DFT results

When an ordered monolayer of the phosphonic acid C10H6F17O3P (R-PO(OH)2 → RPO3H* + H*, R = 1H,1H,2H,2H-perfluorodecyl, H* on a surface anion) on bare anatase TiO2(101) (2.07 molecules per nm², 2 per cell) is calculated with optB88-vdW on rev-vdW-DF2 geometries (remark: not checked against measurements), the ΔE_rxn per molecule (vs uncoated surface + gas, negative if favourable) is -3.25 eV.

We ran r2SCAN+rVV10 on rev-vdW-DF2 geometries on an ordered monolayer of the phosphonic acid C10H6F17O3P (R-PO(OH)2 → RPO3H* + H*, R = 1H,1H,2H,2H-perfluorodecyl, H* on a surface anion) on pristine m-WO₃(001) (Γ = 1.84 molecules nm⁻², 1/cell) (remark: not checked against measurements; protons moved, so the layer isn't quite the equation's product) and found that its ΔE_rxn per molecule (vs uncoated surface + gas, negative if favourable) is -2.93 eV.

We ran r2SCAN+rVV10 on rev-vdW-DF2 geometries on an ordered monolayer of the carboxylic acid C19H38O2 (R-COOH → RCOO* + ½ H2, R = octadecyl) on Mo(110) (clean surface) (Γ = 4.09 molecules nm⁻², 2/cell) (remark: not checked against measurements; a carboxylate has bent over, and binds through its carbon too) and found that its ΔE_rxn per molecule (vs uncoated surface + gas, negative if favourable) is -3.96 eV.

We ran r2SCAN+rVV10 on rev-vdW-DF2 geometries on an ordered monolayer of the thiol C10H5F17S (R-SH → RS* + ½ H2, R = 1H,1H,2H,2H-perfluorodecyl) on Cu(111) (clean surface) (Γ = 3.04 molecules nm⁻², 1/cell) (remark: not checked against measurements; without the metal adatoms that real thiolates bind) and found that its ΔE_rxn per molecule (vs uncoated surface + gas, negative if favourable) is -2.24 eV.